r2SCAN predicts that an In atom (bonded to 5 O; 3.81 Å from the defect) at an O vacancy (charge 0; the missing O was bonded to 1 In and 2 Ga; nearest metals Ga at 1.4 Å, In at 1.9 Å, Ga at 2.2 Å, In at 3.6 Å and Ga at 3.7 Å) in a-InGaO (In:Ga = 1:1) (remark: such values missed their lab check, which had only other elements; a learned potential made the glass) has a ¹¹⁵In NQCC (C_Q) of 209 MHz and a η_Q of 0.22.

r2SCAN predicts that an In atom (bonded to 5 O; 3.69 Å from the defect) at an O vacancy (charge +2; the missing O was bonded to 1 In and 2 Ga; nearest metals Ga at 2.1 Å, Ga at 2.2 Å, In at 2.8 Å, In at 3.4 Å and In at 3.5 Å) in amorphous phase of In-Ga-Zn-O with 3:1:1 cation stoichiometry (remark: such values missed their lab check, which had only other elements; a learned potential made the glass) has a ¹¹⁵In NQCC (C_Q) of -164 MHz and a η_Q of 0.74.

LAK on r2SCAN geometries gives an In atom (bonded to 6 O; 2.81 Å from the defect) at interstitial H (charge -1; as a hydroxyl; nearest metals In at 2.5 Å, In at 2.6 Å, In at 2.7 Å, In at 2.8 Å and In at 2.9 Å) in am-In2O3 (remark: such values missed their lab check, which had only other elements; a learned potential made the glass; it may ionize in a larger cell; metals trap two of the electrons, and in HSE06 such forms are almost never as stable as charge +1; includes a lasting rearrangement of the glass) a ¹¹⁵In NQCC (C_Q) of -154 MHz.

LAK on r2SCAN geometries gives an In atom (bonded to 6 O at 2.12 to 2.40 Å) in a-InGaO (In:Ga = 2:1) (quenched structure 8, no defects) (remark: such values missed their lab check, which had only other elements; a learned potential made the glass) a ¹¹⁵In NQCC (C_Q) of 140 MHz.

LAK on r2SCAN geometries gives an In atom (bonded to 5 O; 3.68 Å from the defect) at interstitial H (charge -1; as a hydroxyl; nearest metals Zn at 2.5 Å, Zn at 2.5 Å, In at 2.7 Å, Ga at 2.7 Å and Zn at 3.2 Å) in amorphous In-Ga-Zn oxide (In:Ga:Zn = 2:1:3) (remark: such values missed their lab check, which had only other elements; a learned potential made the glass; it may ionize in a larger cell; metals trap two of the electrons, and in HSE06 such forms are almost never as stable as charge +1) a ¹¹⁵In NQCC (C_Q) of -142 MHz.

LAK on r2SCAN geometries gives an In atom (bonded to 6 O; 3.14 Å from the defect) at interstitial H (charge -1; as a hydroxyl; nearest metals In at 2.5 Å, Ga at 2.7 Å, In at 2.8 Å, In at 2.8 Å and In at 3.1 Å) in amorphous In-Ga oxide (In:Ga = 3:1) (remark: such values missed their lab check, which had only other elements; a learned potential made the glass; metals trap two of the electrons, and in HSE06 such forms are almost never as stable as charge +1; the sign means little, as η is near 1) a ¹¹⁵In NQCC (C_Q) of -200 MHz.

r2SCAN with semicore states gives an In atom (bonded to 6 O at 2.15 to 2.38 Å) in a-InZnO (In:Zn = 1:2) (quenched structure 4, no defects) (remark: such values missed their lab check, which had only other elements; a learned potential made the glass) a ¹¹⁵In NQCC (C_Q) of -108 MHz.

LAK on r2SCAN geometries predicts that an In atom (bonded to 6 O; 2.78 Å from the defect) at interstitial H (charge +1; as a hydroxyl; nearest metals Ga at 2.4 Å, In at 2.8 Å, Ga at 2.8 Å, Ga at 3.0 Å and In at 3.1 Å) in amorphous phase of In-Ga-Zn-O with 1:4:1 cation stoichiometry (remark: such values missed their lab check, which had only other elements; a learned potential made the glass) has a ¹¹⁵In NQCC (C_Q) of 220 MHz.

r2SCAN predicts that an In atom (neighbours O at 2.05, 2.06, 2.15, 2.18 and 2.28 Å; nearest metal Ga at 2.86 Å; 2.43 Å from the defect) at an O vacancy (charge +2; the missing O was bonded to 4 In; nearest metals In at 2.3 Å, In at 2.4 Å, In at 2.6 Å, In at 2.7 Å and Ga at 3.3 Å) in amorphous phase of In-Ga-Zn-O with 3:2:1 cation stoichiometry (remark: such values missed their lab check, which had only other elements; a learned potential made the glass; the structure isn't a minimum in HSE06) has a ¹¹⁵In NQCC (C_Q) of 264 MHz and a η_Q of 0.74.

HSE06 on r2SCAN geometries gives an In atom (bonded to 5 O; 3.17 Å from the defect) at interstitial H (charge +1; as a hydroxyl; nearest metals In at 2.7 Å, Zn at 2.7 Å, In at 2.8 Å, In at 2.9 Å and In at 3.2 Å) in a-InZnO (In:Zn = 5:1) (remark: such values missed their lab check, which had only other elements; a learned potential made the glass; includes a lasting rearrangement of the glass) a ¹¹⁵In NQCC (C_Q) of 294 MHz.

r2SCAN with semicore states gives an In atom (bonded to 5 O at 2.06 to 2.19 Å) in amorphous phase of In-Ga-Zn-O with 5:1:6 cation stoichiometry (quenched structure 5, no defects) (remark: such values missed their lab check, which had only other elements; a learned potential made the glass) a ¹¹⁵In NQCC (C_Q) of 312 MHz.

HSE06 on r2SCAN geometries gives an In atom (bonded to 6 O; 3.91 Å from the defect) at an O vacancy with one H 3.3 Å away (charge -1; as H on metal; the missing O was bonded to 3 In and 1 Zn; the metals nearest to the vacant site are In at 1.8 Å, In at 1.9 Å, In at 2.0 Å, In at 3.4 Å and In at 3.5 Å) in amorphous In-Zn oxide (In:Zn = 2:1) (remark: such values missed their lab check, which had only other elements; a learned potential made the glass; metals trap two of the electrons, and in HSE06 such forms are almost never as stable as charge +1) a ¹¹⁵In NQCC (C_Q) of -173 MHz.

LAK on r2SCAN geometries gives an In atom (bonded to 6 O at 2.07 to 2.39 Å) in a-InZnO (In:Zn = 1:1) (quenched structure 7, no defects) (remark: such values missed their lab check, which had only other elements; a learned potential made the glass) a ¹¹⁵In NQCC (C_Q) of 170 MHz.

HSE06 on r2SCAN geometries gives an In atom (bonded to 6 O; 3.98 Å from the defect) at an O vacancy with two H 4.0 and 5.8 Å away (charge +2; as one H on metal and a hydroxyl; the missing O was bonded to 3 Ga; the metals nearest to the vacant site are Ga at 2.1 Å, Ga at 2.2 Å, Ga at 2.6 Å, Ga at 2.8 Å and Ga at 3.0 Å) in a-InGaO (In:Ga = 1:5) (remark: such values missed their lab check, which had only other elements; a learned potential made the glass; includes a lasting rearrangement of the glass; the sign means little, as η is near 1) a ¹¹⁵In NQCC (C_Q) of -173 MHz.

HSE06 on r2SCAN geometries predicts that an In atom (with a share of the trapped electrons; neighbours O at 2.14, 2.15, 2.18 and 2.32 Å; nearest metal Ga at 2.68 Å; 4.67 Å from the defect) at an O vacancy holding one H (charge -1; as H on metal; the missing O was bonded to 3 Ga; nearest metals Ga at 2.0 Å, Ga at 2.0 Å, Ga at 2.6 Å, In at 3.2 Å and Ga at 3.3 Å) in amorphous In-Ga oxide (In:Ga = 1:2) (remark: such values missed their lab check, which had only other elements; a learned potential made the glass; metals trap two of the electrons, and in HSE06 such forms are almost never as stable as charge +1) has a ¹¹⁵In NQCC (C_Q) of 409 MHz and a η_Q of 0.49.

LAK on r2SCAN geometries predicts that an In atom (bonded to 4 O; to 5 O without the defect; 2.72 Å from the defect) at an O vacancy (charge 0; the missing O was bonded to 2 In and 2 Ga; nearest metals Ga at 1.7 Å, In at 1.9 Å, Ga at 2.6 Å, In at 2.7 Å and Ga at 3.6 Å) in amorphous In-Ga-Zn oxide (In:Ga:Zn = 2:3:1) (remark: such values missed their lab check, which had only other elements; a learned potential made the glass) has a ¹¹⁵In NQCC (C_Q) of 272 MHz.

r2SCAN gives an In atom (bonded to 4 O; to 5 O without the defect; 2.88 Å from the defect) at an O vacancy holding two H (charge +2; as one H on metal and a hydroxyl; the missing O was bonded to 1 In, 1 Ga and 1 Zn; nearest metals Zn at 1.9 Å, Ga at 2.1 Å, In at 2.9 Å, Ga at 3.3 Å and Ga at 3.3 Å) in amorphous In-Ga-Zn oxide (In:Ga:Zn = 1:2:1) (remark: such values missed their lab check, which had only other elements; a learned potential made the glass; the sign means little, as η is near 1) a ¹¹⁵In NQCC (C_Q) of 196 MHz and a η_Q of 0.90.

LAK on r2SCAN geometries predicts that an In atom (bonded to 5 O; 2.68 Å from the defect) at two interstitial H from a split H2 (charge 0; as one H on metal and a hydroxyl; the metals nearest to either H are Zn at 1.7 Å, In at 2.1 Å, Zn at 2.5 Å, Zn at 2.5 Å and In at 2.7 Å) in a-InGaZnO4 obtained at a quenching rate of 270 K ps⁻¹ (remark: such values missed their lab check, which had only other elements; a learned potential made the glass; the sign means little, as η is near 1) has a ¹¹⁵In NQCC (C_Q) of -355 MHz.

r2SCAN with semicore states predicts that an In atom (bonded to 5 O at 2.06 to 2.22 Å) in amorphous phase of In-Ga-Zn-O with 5:1:3 cation stoichiometry (quenched structure 6, no defects) (remark: such values missed their lab check, which had only other elements; a learned potential made the glass) has a ¹¹⁵In NQCC (C_Q) of -187 MHz.

r2SCAN predicts that an In atom (bonded to 4 O; to 5 O without the defect; 2.50 Å from the defect) at an O vacancy (charge 0; the missing O was bonded to 4 In; nearest metals In at 1.4 Å, In at 2.1 Å, In at 2.2 Å, In at 2.5 Å and In at 3.8 Å) in amorphous phase of In-Ga-Zn-O with 10:1:1 cation stoichiometry (remark: such values missed their lab check, which had only other elements; a learned potential made the glass; it may ionize in a larger cell) has a ¹¹⁵In NQCC (C_Q) of 123 MHz and a η_Q of 0.34.

HSE06 on r2SCAN geometries predicts that an In atom (bonded to 5 O; 3.58 Å from the defect) at interstitial H (charge -1; as a hydroxyl; nearest metals Ga at 2.5 Å, Ga at 2.5 Å, In at 2.6 Å, In at 2.7 Å and In at 2.8 Å) in amorphous phase of In-Ga-Zn-O with 4:1:1 cation stoichiometry (remark: such values missed their lab check, which had only other elements; a learned potential made the glass; the structure isn't a minimum in HSE06; metals trap two of the electrons, and in HSE06 such forms are almost never as stable as charge +1; the sign means little, as η is near 1) has a ¹¹⁵In NQCC (C_Q) of -291 MHz.

LAK on r2SCAN geometries predicts that an In atom (with a share of the trapped electrons; neighbours O at 2.09, 2.13, 2.16 and 2.63 Å; nearest metal Zn at 2.65 Å; 3.57 Å from the defect) at interstitial H (charge -1; as a hydroxyl; nearest metals Zn at 2.3 Å, Zn at 2.4 Å, Zn at 2.5 Å, Zn at 2.5 Å and Zn at 2.5 Å) in a-InZnO (In:Zn = 1:3) (remark: such values missed their lab check, which had only other elements; a learned potential made the glass; it may ionize in a larger cell; metals trap two of the electrons, and in HSE06 such forms are almost never as stable as charge +1) has a ¹¹⁵In NQCC (C_Q) of -167 MHz and a η_Q of 0.66.

r2SCAN predicts that an In atom (with a share of the trapped electrons; neighbours O at 2.20, 2.28, 2.29 and 2.38 Å; H at 1.83 Å; nearest metal Ga at 2.63 Å; 1.83 Å from the defect) at an O vacancy with one H 2.8 Å away (charge -1; as H on metal; the missing O was bonded to 1 In, 1 Ga and 2 Zn; the metals nearest to the vacant site are Ga at 1.5 Å, In at 1.8 Å, Zn at 2.7 Å, Zn at 2.9 Å and Zn at 3.0 Å) in amorphous phase of In-Ga-Zn-O with 3:1:2 cation stoichiometry (remark: such values missed their lab check, which had only other elements; a learned potential made the glass; it may ionize in a larger cell; metals trap two of the electrons, and in HSE06 such forms are almost never as stable as charge +1) has a ¹¹⁵In NQCC (C_Q) of -360 MHz and a η_Q of 0.52.